Relaxed structures from a DFT study of Sn on Si's site at the Frank partial of vacancy type in Si (Fd-3m)

They can include metastable forms and reference structures, such as a clean host or a free molecule. Learned potentials proposed many of the starting structures, and made any amorphous part.

The defect in the dipole's cell (Si615Sn), relaxed in r2SCAN:
616
Lattice="21.269 -20.057 -2.2998 19.0102 20.057 1.6686 0 0 15.3992" pbc="T T T"
Si 31.862 -7.048 -0.559
Si 34.045 -6.057 -0.585
Si 34.061 -3.667 -0.605
Si 29.581 -3.184 -0.593
Si 36.292 -2.79 -0.619
Si 23.001 -13.382 -0.361
Si 23.03 -11.031 -0.365
Si 29.717 -10.592 -0.448
Si 25.258 -10.159 -0.394
Si 25.287 -7.802 -0.394
Si 20.736 -7.297 -0.357
Si 27.476 -6.803 -0.433
Si 20.727 -4.99 -0.352
Si 27.499 -4.433 -0.414
Si 22.927 -4.212 -0.361
Si 18.589 -1.135 -0.364
Si 18.446 -17.276 -0.338
Si 20.718 -16.522 -0.346
Si 20.746 -14.172 -0.341
Si 16.187 -13.323 -0.303
Si 16.2 -10.96 -0.294
Si 18.482 -10.341 -0.329
Si 18.497 -8.022 -0.336
Si 14.019 -6.881 -0.293
Si 14.035 -4.547 -0.329
Si 16.34 -4.17 -0.343
Si 22.749 -1.933 -0.288
Si 11.761 -9.712 -0.194
Si 11.73 -7.325 -0.163
Si 24.857 -1.107 -0.214
Si 7.36 -6.051 -0.084
Si 24.834 1.16 -0.119
Si 7.394 -3.634 -0.043
Si 9.663 -2.885 -0.048
Si 2.827 -0.381 0.042
Si 27.112 1.397 0.039
Si 7.315 0.441 0.129
Si 9.55 -0.346 0.241
Si 30.724 0.348 1.1
Si 32.967 -0.43 1.193
Si 30.74 -3.902 1.331
Si 32.916 -2.87 1.307
Si 13.174 -1.367 1.277
Si 39.723 -0.379 1.31
Si 37.483 0.397 1.291
Si 30.726 -6.327 1.375
Si 15.451 -1.138 1.435
Si 30.615 2.907 1.369
Si 32.888 3.652 1.366
Si 32.921 6.074 1.407
Si 26.373 -13.253 1.537
Si 26.4 -10.877 1.525
Si 28.58 -9.878 1.485
Si 28.616 -7.49 1.48
Si 24.124 -7.135 1.538
Si 26.307 -3.856 1.531
Si 15.426 1.128 1.531
Si 28.549 7.372 1.498
Si 28.52 9.754 1.522
Si 21.868 -17.286 1.576
Si 24.125 -16.487 1.569
Si 17.321 -14.125 1.614
Si 24.146 -14.124 1.561
Si 19.599 -13.422 1.589
Si 19.625 -11.083 1.591
Si 21.879 -10.314 1.564
Si 15.109 -10.097 1.639
Si 21.897 -7.981 1.564
Si 15.106 -7.752 1.626
Si 17.396 -7.243 1.592
Si 17.416 -4.945 1.582
Si 24.119 -4.807 1.555
Si 19.633 -4.226 1.576
Si 12.965 -3.655 1.594
Si 19.602 -1.921 1.569
Si 21.743 -1.148 1.632
Si 17.533 1.95 1.606
Si 26.263 6.907 1.615
Si 21.801 10.358 1.649
Si 24.083 10.98 1.615
Si 24.097 13.341 1.624
Si 12.836 -10.648 1.712
Si 26.07 -1.566 1.712
Si 21.693 1.152 1.683
Si 17.356 4.229 1.68
Si 23.941 4.189 1.664
Si 12.774 4.423 1.739
Si 26.244 4.572 1.651
Si 19.555 5.007 1.67
Si 19.547 7.313 1.676
Si 14.993 7.807 1.714
Si 21.785 8.04 1.655
Si 15.026 10.166 1.714
Si 17.254 11.043 1.685
Si 17.284 13.395 1.681
Si 19.539 14.187 1.661
Si 19.57 16.537 1.668
Si 21.842 17.292 1.66
Si 8.414 -6.994 1.825
Si 10.658 -6.368 1.787
Si 10.662 -3.95 1.835
Si 23.834 1.919 1.786
Si 12.803 6.801 1.753
Si 10.567 10.603 1.765
Si 3.981 -3.552 1.91
Si 6.25 -2.8 1.898
Si 3.999 2.802 1.944
Si 10.693 3.148 1.932
Si 6.233 3.663 1.935
Si 6.244 6.058 1.909
Si 8.421 7.06 1.877
Si 6.2 -0.387 2.029
Si 27.685 0.139 2.018
Si 3.964 0.409 1.98
Si 10.567 0.683 2.222
Si 29.715 -0.667 2.965
Si 12.603 -0.118 3.145
Si 34.087 0.401 3.143
Si 34.053 -3.652 3.236
Si 29.59 -3.138 3.24
Si 36.288 -2.789 3.227
Si 36.326 -0.394 3.192
Si 31.867 -7.056 3.296
Si 34.043 -6.048 3.261
Si 34.033 2.817 3.274
Si 36.304 3.568 3.262
Si 29.619 3.972 3.337
Si 31.868 7.02 3.349
Si 29.718 -10.594 3.404
Si 27.48 -6.79 3.416
Si 27.507 -4.412 3.43
Si 16.446 -1.902 3.38
Si 29.623 6.395 3.387
Si 18.443 -17.277 3.511
Si 20.717 -16.523 3.503
Si 20.745 -14.172 3.509
Si 23.001 -13.382 3.488
Si 16.186 -13.324 3.547
Si 23.03 -11.029 3.484
Si 18.481 -10.342 3.521
Si 25.259 -10.156 3.455
Si 18.496 -8.023 3.514
Si 25.29 -7.796 3.455
Si 20.735 -7.298 3.493
Si 20.724 -4.991 3.498
Si 14.033 -4.549 3.521
Si 16.338 -4.171 3.506
Si 22.924 -4.214 3.488
Si 18.586 -1.136 3.482
Si 18.536 1.164 3.535
Si 14.22 1.583 3.452
Si 25.174 7.773 3.544
Si 25.173 10.117 3.532
Si 27.444 10.677 3.463
Si 16.199 -10.961 3.555
Si 14.018 -6.883 3.556
Si 22.749 -1.935 3.559
Si 24.857 -1.113 3.631
Si 20.676 1.937 3.596
Si 27.315 3.674 3.575
Si 13.973 3.869 3.639
Si 20.647 4.243 3.592
Si 16.162 4.82 3.615
Si 22.864 4.964 3.587
Si 16.16 7.147 3.631
Si 22.886 7.261 3.577
Si 18.386 7.995 3.606
Si 18.405 10.328 3.605
Si 13.886 10.883 3.646
Si 20.658 11.099 3.579
Si 13.915 13.258 3.637
Si 20.685 13.437 3.581
Si 16.141 14.135 3.61
Si 22.962 14.141 3.557
Si 16.165 16.499 3.604
Si 18.422 17.3 3.597
Si 11.76 -9.717 3.654
Si 11.729 -7.328 3.686
Si 24.829 1.153 3.73
Si 11.668 7.496 3.69
Si 11.705 9.885 3.684
Si 7.359 -6.049 3.765
Si 7.394 -3.632 3.806
Si 9.664 -2.884 3.802
Si 9.562 6.327 3.801
Si 2.83 -0.381 3.895
Si 0.586 0.394 3.873
Si 27.106 1.384 3.885
Si 7.369 2.878 3.863
Si 9.549 3.896 3.851
Si 7.317 0.441 3.979
Si 9.551 -0.346 4.09
Si 30.74 0.364 4.924
Si 32.974 -0.427 5.045
Si 13.175 -1.367 5.127
Si 37.461 0.395 5.13
Si 30.724 -6.318 5.218
Si 30.736 -3.886 5.169
Si 32.917 -2.865 5.158
Si 39.71 -0.379 5.154
Si 30.619 2.905 5.219
Si 32.889 3.652 5.216
Si 28.58 -9.875 5.334
Si 28.616 -7.485 5.328
Si 15.453 -1.138 5.285
Si 32.922 6.072 5.257
Si 28.552 7.351 5.336
Si 21.868 -17.286 5.425
Si 24.125 -16.486 5.418
Si 24.146 -14.123 5.41
Si 19.598 -13.423 5.438
Si 26.373 -13.252 5.386
Si 19.625 -11.084 5.44
Si 26.4 -10.876 5.374
Si 21.879 -10.314 5.414
Si 21.897 -7.982 5.413
Si 17.394 -7.244 5.441
Si 24.123 -7.135 5.387
Si 17.414 -4.946 5.431
Si 24.119 -4.808 5.402
Si 19.631 -4.227 5.425
Si 26.307 -3.856 5.378
Si 12.966 -3.655 5.444
Si 19.596 -1.921 5.416
Si 15.428 1.128 5.382
Si 28.522 9.741 5.366
Si 17.321 -14.125 5.463
Si 15.108 -10.097 5.488
Si 15.105 -7.753 5.476
Si 21.737 -1.148 5.476
Si 21.686 1.152 5.529
Si 17.535 1.949 5.458
Si 17.356 4.228 5.53
Si 23.941 4.188 5.51
Si 26.246 4.569 5.497
Si 19.555 5.006 5.521
Si 26.263 6.903 5.462
Si 19.547 7.312 5.526
Si 21.785 8.039 5.505
Si 21.801 10.358 5.499
Si 17.254 11.042 5.535
Si 24.082 10.98 5.465
Si 24.097 13.342 5.474
Si 17.285 13.394 5.532
Si 19.54 14.186 5.511
Si 19.57 16.536 5.518
Si 21.843 17.292 5.511
Si 12.835 -10.649 5.561
Si 10.658 -6.369 5.636
Si 26.06 -1.57 5.562
Si 23.825 1.919 5.629
Si 12.774 4.423 5.588
Si 12.803 6.8 5.602
Si 14.994 7.806 5.564
Si 15.027 10.165 5.565
Si 10.57 10.598 5.618
Si 8.414 -6.994 5.671
Si 10.662 -3.95 5.685
Si 6.251 -2.801 5.749
Si 8.422 7.059 5.728
Si 3.982 -3.552 5.76
Si 3.969 0.409 5.829
Si 4 2.802 5.793
Si 10.693 3.148 5.782
Si 6.234 3.663 5.785
Si 6.244 6.058 5.759
Si 6.203 -0.388 5.879
Si 27.676 0.134 5.863
Si 10.567 0.682 6.072
Si 29.717 -0.665 6.774
Si 36.326 -0.394 7.044
Si 12.603 -0.119 6.995
Si 34.086 0.4 7
Si 31.868 -7.057 7.137
Si 34.043 -6.049 7.109
Si 34.053 -3.653 7.086
Si 29.591 -3.137 7.084
Si 36.288 -2.789 7.077
Si 34.033 2.816 7.125
Si 36.303 3.567 7.112
Si 16.448 -1.901 7.231
Si 29.619 3.971 7.188
Si 29.622 6.394 7.235
Si 31.867 7.018 7.199
Si 23.002 -13.381 7.338
Si 23.031 -11.029 7.333
Si 29.718 -10.594 7.251
Si 25.259 -10.155 7.304
Si 25.291 -7.795 7.304
Si 20.734 -7.299 7.342
Si 27.481 -6.789 7.264
Si 20.723 -4.992 7.347
Si 27.508 -4.41 7.278
Si 22.922 -4.215 7.336
Si 18.59 -1.136 7.334
Si 14.219 1.583 7.302
Si 27.444 10.677 7.305
Si 18.445 -17.276 7.361
Si 20.718 -16.521 7.353
Si 20.747 -14.171 7.358
Si 16.186 -13.324 7.397
Si 16.199 -10.961 7.405
Si 18.481 -10.342 7.37
Si 18.495 -8.024 7.363
Si 14.019 -6.881 7.406
Si 14.034 -4.547 7.37
Si 16.339 -4.17 7.356
Si 22.733 -1.937 7.405
Si 18.54 1.164 7.387
Si 20.682 1.936 7.45
Si 27.314 3.676 7.423
Si 20.649 4.242 7.442
Si 22.866 4.961 7.436
Si 22.886 7.259 7.426
Si 25.175 7.771 7.393
Si 25.173 10.116 7.381
Si 20.659 11.098 7.429
Si 20.686 13.437 7.431
Si 22.963 14.141 7.407
Si 18.42 17.3 7.445
Si 11.76 -9.713 7.503
Si 11.729 -7.326 7.535
Si 24.836 -1.112 7.472
Si 13.973 3.869 7.489
Si 16.162 4.819 7.465
Si 16.16 7.146 7.481
Si 11.669 7.492 7.54
Si 18.386 7.995 7.456
Si 11.708 9.879 7.534
Si 18.405 10.327 7.455
Si 13.886 10.885 7.494
Si 13.914 13.263 7.482
Si 16.141 14.137 7.459
Si 16.162 16.501 7.452
Si 7.36 -6.051 7.614
Si 24.814 1.153 7.573
Si 7.395 -3.634 7.656
Si 9.664 -2.885 7.652
Si 2.83 -0.381 7.739
Si 0.586 0.394 7.713
Si 27.089 1.388 7.717
Si 7.369 2.877 7.713
Si 9.55 3.894 7.701
Si 9.562 6.325 7.651
Si 7.317 0.441 7.83
Si 9.551 -0.347 7.941
Si 30.729 0.353 8.743
Si 32.968 -0.432 8.9
Si 30.74 -3.905 9.006
Si 32.917 -2.872 9.01
Si 13.176 -1.368 8.977
Si 39.722 -0.379 8.997
Si 37.482 0.397 8.969
Si 30.728 -6.33 9.061
Si 15.454 -1.138 9.135
Si 30.617 2.906 9.072
Si 32.888 3.651 9.067
Si 32.921 6.073 9.108
Si 26.373 -13.253 9.236
Si 26.4 -10.877 9.223
Si 28.58 -9.878 9.182
Si 28.616 -7.489 9.175
Si 24.122 -7.135 9.236
Si 26.302 -3.856 9.223
Si 15.427 1.127 9.232
Si 28.548 7.37 9.175
Si 28.519 9.753 9.211
Si 21.867 -17.286 9.275
Si 24.125 -16.487 9.268
Si 17.324 -14.123 9.313
Si 24.146 -14.124 9.26
Si 19.6 -13.422 9.287
Si 19.626 -11.082 9.289
Si 21.879 -10.314 9.263
Si 15.112 -10.092 9.338
Si 21.896 -7.982 9.262
Si 15.108 -7.749 9.325
Si 17.397 -7.241 9.291
Si 17.416 -4.944 9.281
Si 24.116 -4.808 9.25
Si 19.634 -4.225 9.276
Si 12.966 -3.655 9.294
Si 19.6 -1.92 9.269
Si 21.741 -1.148 9.331
Si 17.535 1.949 9.307
Si 26.248 4.566 9.349
Si 26.264 6.902 9.312
Si 21.802 10.358 9.348
Si 24.083 10.979 9.314
Si 24.097 13.341 9.323
Si 12.838 -10.641 9.41
Si 26.025 -1.573 9.405
Si 21.695 1.152 9.385
Si 17.356 4.227 9.38
Si 23.943 4.186 9.361
Si 12.774 4.422 9.44
Si 19.556 5.006 9.37
Si 19.548 7.312 9.376
Si 14.994 7.806 9.413
Si 21.786 8.039 9.355
Si 15.027 10.165 9.412
Si 17.254 11.042 9.384
Si 17.285 13.394 9.38
Si 19.54 14.186 9.36
Si 19.57 16.537 9.366
Si 21.843 17.292 9.359
Si 8.414 -6.995 9.523
Si 10.659 -6.369 9.486
Si 10.662 -3.95 9.535
Si 23.838 1.916 9.489
Si 12.804 6.8 9.453
Si 10.57 10.597 9.463
Si 3.981 -3.552 9.609
Si 6.251 -2.801 9.598
Si 3.999 2.802 9.643
Si 10.694 3.148 9.633
Si 6.234 3.663 9.634
Si 6.244 6.058 9.608
Si 8.421 7.059 9.576
Si 6.2 -0.388 9.728
Si 27.625 0.135 9.686
Si 3.964 0.408 9.678
Si 10.567 0.682 9.922
Si 29.636 -0.745 10.506
Si 12.603 -0.119 10.845
Si 34.121 0.4 10.836
Si 34.061 -3.665 10.931
Si 29.575 -3.177 10.913
Si 36.292 -2.788 10.925
Si 36.351 -0.393 10.878
Si 31.865 -7.051 10.991
Si 34.046 -6.056 10.956
Si 34.032 2.819 10.978
Si 36.304 3.568 10.962
Si 29.607 4.027 11.016
Si 31.869 7.028 11.047
Si 29.717 -10.593 11.101
Si 27.476 -6.799 11.112
Si 27.495 -4.427 11.123
Si 16.449 -1.901 11.081
Si 29.615 6.429 11.074
Si 18.445 -17.277 11.211
Si 20.718 -16.522 11.203
Si 20.745 -14.172 11.208
Si 23.001 -13.382 11.188
Si 16.201 -13.306 11.246
Si 23.03 -11.03 11.183
Si 18.488 -10.334 11.22
Si 25.258 -10.158 11.154
Si 18.5 -8.017 11.213
Si 25.287 -7.8 11.153
Si 20.738 -7.294 11.192
Si 20.728 -4.989 11.198
Si 14.035 -4.547 11.221
Si 16.34 -4.17 11.206
Si 22.927 -4.212 11.188
Si 18.59 -1.136 11.185
Si 18.539 1.164 11.236
Si 14.22 1.583 11.152
Si 25.175 7.773 11.242
Si 25.173 10.117 11.23
Si 27.445 10.676 11.158
Si 16.209 -10.948 11.255
Si 14.019 -6.881 11.256
Si 22.739 -1.934 11.263
Si 24.844 -1.112 11.337
Si 20.68 1.937 11.299
Si 27.316 3.668 11.274
Si 13.973 3.869 11.34
Si 20.649 4.242 11.292
Si 16.162 4.82 11.315
Si 22.866 4.962 11.285
Si 16.16 7.147 11.331
Si 22.887 7.26 11.276
Si 18.386 7.995 11.305
Si 18.405 10.328 11.305
Si 13.886 10.884 11.342
Si 20.659 11.098 11.278
Si 13.916 13.259 11.329
Si 20.686 13.437 11.281
Si 16.141 14.136 11.308
Si 22.962 14.141 11.257
Si 16.164 16.5 11.301
Si 18.422 17.301 11.293
Si 11.761 -9.713 11.354
Si 11.73 -7.325 11.386
Si 24.842 1.155 11.435
Si 11.668 7.495 11.39
Si 11.705 9.884 11.384
Si 7.36 -6.051 11.465
Si 7.394 -3.634 11.506
Si 9.663 -2.885 11.502
Si 9.562 6.326 11.5
Si 2.827 -0.381 11.592
Si 0.581 0.394 11.567
Si 27.125 1.371 11.588
Si 7.368 2.877 11.562
Si 9.549 3.895 11.55
Si 7.315 0.441 11.679
Si 9.55 -0.347 11.79
Sn 30.724 0.421 12.599
Si 13.176 -1.368 12.827
Si 33.125 -0.487 12.761
Si 37.468 0.395 12.83
Si 30.723 -6.31 12.914
Si 30.73 -3.873 12.866
Si 32.94 -2.896 12.862
Si 39.713 -0.378 12.853
Si 30.613 3.097 12.939
Si 32.909 3.696 12.92
Si 28.58 -9.875 13.032
Si 28.616 -7.485 13.026
Si 15.453 -1.138 12.985
Si 32.94 6.103 12.958
Si 28.549 7.365 13.037
Si 21.867 -17.286 13.125
Si 24.125 -16.487 13.118
Si 24.146 -14.123 13.11
Si 19.601 -13.421 13.139
Si 26.373 -13.252 13.086
Si 19.626 -11.082 13.14
Si 26.4 -10.876 13.074
Si 21.88 -10.314 13.114
Si 21.897 -7.981 13.113
Si 17.398 -7.24 13.142
Si 24.123 -7.137 13.087
Si 17.417 -4.943 13.132
Si 24.12 -4.809 13.103
Si 19.634 -4.225 13.126
Si 26.311 -3.865 13.081
Si 12.966 -3.655 13.144
Si 19.6 -1.92 13.121
Si 15.428 1.127 13.082
Si 28.521 9.749 13.066
Si 17.324 -14.122 13.163
Si 15.113 -10.091 13.188
Si 15.109 -7.748 13.176
Si 21.74 -1.147 13.185
Si 21.694 1.153 13.232
Si 17.535 1.949 13.157
Si 17.356 4.228 13.23
Si 23.942 4.189 13.211
Si 26.246 4.571 13.193
Si 19.556 5.006 13.22
Si 26.263 6.906 13.161
Si 19.548 7.312 13.226
Si 21.786 8.039 13.204
Si 21.802 10.358 13.198
Si 17.254 11.043 13.234
Si 24.083 10.979 13.164
Si 24.097 13.341 13.173
Si 17.284 13.395 13.23
Si 19.539 14.187 13.21
Si 19.569 16.537 13.217
Si 21.842 17.292 13.209
Si 12.84 -10.638 13.262
Si 10.658 -6.368 13.336
Si 26.054 -1.58 13.262
Si 23.836 1.919 13.335
Si 12.774 4.423 13.289
Si 12.803 6.801 13.303
Si 14.993 7.807 13.263
Si 15.026 10.166 13.263
Si 10.568 10.601 13.316
Si 8.414 -6.995 13.374
Si 10.662 -3.95 13.385
Si 6.251 -2.801 13.448
Si 8.421 7.06 13.426
Si 3.981 -3.552 13.459
Si 3.964 0.409 13.529
Si 3.999 2.802 13.493
Si 10.693 3.148 13.482
Si 6.233 3.663 13.484
Si 6.244 6.058 13.458
Si 6.2 -0.388 13.578
Si 27.671 0.112 13.594
Si 10.566 0.682 13.771
Si 29.631 -0.755 14.629
Si 12.602 -0.119 14.694
Si 34.129 0.403 14.718
Si 36.353 -0.395 14.76
Si 34.036 2.822 14.823
Si 36.307 3.57 14.811
Si 16.448 -1.901 14.931
Si 29.606 4.034 14.92
Si 31.872 7.032 14.901
Si 14.218 1.584 15.001
Si 29.618 6.435 14.952
Si 27.445 10.676 15.01
Si 18.54 1.164 15.086
Si 20.681 1.937 15.148
Si 27.308 3.688 15.124
Si 20.649 4.243 15.142
Si 22.866 4.963 15.136
Si 22.886 7.261 15.127
Si 25.175 7.772 15.093
Si 25.173 10.117 15.081
Si 20.658 11.099 15.128
Si 20.685 13.437 15.13
Si 22.962 14.141 15.106
Si 18.421 17.301 15.145
Si 13.973 3.869 15.189
Si 16.161 4.821 15.164
Si 16.16 7.147 15.18
Si 11.668 7.495 15.24
Si 18.386 7.996 15.155
Si 11.705 9.885 15.234
Si 18.405 10.328 15.154
Si 13.885 10.885 15.194
Si 13.914 13.261 15.183
Si 16.14 14.137 15.159
Si 16.163 16.501 15.152
Si 0.582 0.394 15.418
Si 7.368 2.878 15.412
Si 9.549 3.896 15.4
Si 9.562 6.327 15.35
